| crystal | space group | case | method | atomic volume [Å^3/atom] |
|---|---|---|---|---|
| monoclinic Sr₂Sb₂O₂S₃ | C2/m, No. 12 | biaxially strained by -1.2% in the (001) plane | PBEsol+D3 | 21 |
| hexagonal SnN | P6̄2m, No. 189 | - | r2SCAN+rVV10 | 14 |
| rhombohedral ordered Zn₀.₈Hg₀.₂Te | R3m, No. 160 | - | HSE | 30 |
| tetragonal Ti₄PtLi | P4/mmm, No. 123 | biaxially strained by -2.4% in the (110) plane | PET-OMat-S (machine-learned potential) | 16 |